Calculated properties

## monoclinic Hf₃Te₂SeH₃I₃ (Cm, No. 8)
SevenNet-l3i5+D3(BJ) (machine-learned potential) results
B_0: 65 GPa

## tetragonal Al₂Cr₃Ti (P4/mmm, No. 123)
PBEsol+DMFT results
calculated E_gap: 0.0 eV

## tetragonal AlGa₂InSb₄ (I-4, No. 82)
PET-MAD-S 1.6 (machine-learned potential) results
B_0: 47 GPa

## rhombohedral SnAg₅ (R32, No. 155), (10-10)-plane biaxial strain: +3.6%
DFT-r2SCAN results
remark: without LO-TO splitting
highest Γ-point phonon frequency: 134 cm⁻¹

## TaNbW2 (Fm-3m)
DFT-HSE06 results
remark: doubtful: it includes the strain energy of another functional's geometry
heat of formation: -0.1 eV/atom

## RhPdZnGa (P4mm)
DFT-PBEsol results
B_0: 187 GPa

## orthorhombic Ca₂BaS₃ (Immm, No. 71)
HLE16 results
calculated direct band gap: 3.170 eV

## tetragonal Ru₅WSi₄ (P4/mmm, No. 123)
PET-MAD-S 1.6 (machine-learned potential) results
single-crystal elastic constant C44: 113.9 GPa
ν_VRH: 0.279
polycrystalline P-wave velocity: 6.236 km/s
polycrystalline shear wave velocity: 3.454 km/s
Debye temperature Θ_D from the average sound velocity: 489.7 K

## cubic Al₂Li (Fm-3m, No. 225)
SOGGA results
mean atomic volume: 17 Å³ per atom

## tetragonal Hg₃BeTe₄ (I-42m, No. 121)
DFT-HSE06 results
remark: without LO-TO splitting
highest Γ-point phonon frequency: 421 cm⁻¹

## monoclinic Pt₂Tl₄S₂TeSe (Cm, No. 8)
DFT-PBEsol results
Tl-site bond distance averaged over the first neighbor shell: 3.407 Å

## tetragonal Cs₂Sr₂PBi (P4mm, No. 99)
mBEEF results
calculated E_gap: 1.5 eV